First-principles data

Within r2SCAN, the W_Ga defect in GaP (charge state +1, 2 unpaired electrons) is found to have a distance from W to P (the 4 nearest P) of 2.36 Å and a stretching force constant between W and P (the 4 nearest P) of 10.9 eV/Å².